Ba6Au2AsI3 (C2/m) | r2SCAN+rVV10 | calculated smallest direct band-gap energy E_g,dir: 0.10 eV | calculated band gap with SOC: 0.00 eV
Nb₂Ru₅ZnB₂ (#127) | r²SCAN | plasma frequency: 3.73 eV | square root of the mean-square Fermi velocity: 3.80 ×10⁵ m/s | resistivity–mean free path product (ρλ): 14.6 ×10⁻¹⁶ Ω m² | ω_p,min: 2.40 eV | highest plasma frequency ω_p in any direction: 5.50 eV | resistivity scaling figure of merit ρλ for the best axis: 7.16 ×10⁻¹⁶ Ω m²